Calculated properties

We ran LAK on r2SCAN geometries on BP (F-43m) with Si on 3.12% of the P sites (1.3×10²¹ cm⁻³) (periodic array of neutral dopants, at the undoped r2SCAN lattice, no spin-orbit coupling) (remark: not checked against measurements) and found that its energy difference between the valence band edge and the Fermi level (Ev − EF) is 0.334 eV and its energy difference between the conduction band edge and the Fermi level (Ec − EF) is 2.003 eV. We ran HSE06 on r2SCAN+rVV10 geometries on vanadium-doped 2H-WS₂ (P63/mmc) at a doping level of 5.7×10²⁰ atoms/cm³ (3.12% W-site substitution) (bulk layered crystal, periodic array of neutral dopants, at the undoped r2SCAN+rVV10 lattice, no spin-orbit coupling) (remark: not checked against measurements) and found that its energy difference between the valence band edge and the Fermi level (Ev − EF) is 0.352 eV and its energy difference between the conduction band edge and the Fermi level (Ec − EF) is 1.834 eV. When ZnTe (F-43m) with P replacing 3.12% of the Te atoms (5.6×10²⁰ cm⁻³) (periodic array of neutral dopants, at the undoped r2SCAN+rVV10 lattice, no spin-orbit coupling) is calculated with DFT (r2SCAN) (remark: not checked against measurements), the rigid-band EV − EF of the undoped host at the same hole density is 0.160 eV and the N(EF) of the undoped host with rigid bands at the same hole concentration is 5.3e+21 per eV per cm³. When InP (F-43m) with Ca on 6.25% of the In sites (1.2×10²¹ cm⁻³) (periodic array of neutral dopants, at the undoped r2SCAN+rVV10 lattice, no spin-orbit coupling) is calculated with LAK on r2SCAN geometries (remark: not checked against measurements), the rigid-band EV − EF of the undoped host at the same hole density is 0.258 eV and the N(EF) of the undoped host with rigid bands at the same hole concentration is 7.5e+21 per eV per cm³.